Calculated properties

amorphous HfO₂ film surface with an areal OH density of 6.7/nm², reaction OH* + OctSH → C8H17S* + H2O (OctSH = 1-octanethiol), 2.39 nm² supercell / HSE06-D3(BJ)//r2SCAN+rVV10 (remark: r2SCAN+rVV10 missed its lab check on barriers; a lower path may exist; one patch of a glass that a learned potential made) / activation barrier (from the adsorbed state): 0.60 eV / transition-state energy (relative to the separated reactants): -1.16 eV
clean TiN(100), reaction Ru(tmm)(CO)3 → Ru(tmm)(CO)2* + CO* (Ru(tmm)(CO)3 = tricarbonyl(trimethylenemethane)ruthenium) at a full inhibitor layer of pinacolborane (bound by HBpin → HBpin*; 2.2 per nm²), 1.78 nm² supercell / optB88-vdW//r2SCAN+rVV10 (remark: not checked against measurements) / reaction energy (from the separated reactants to the adsorbed products): 0.42 eV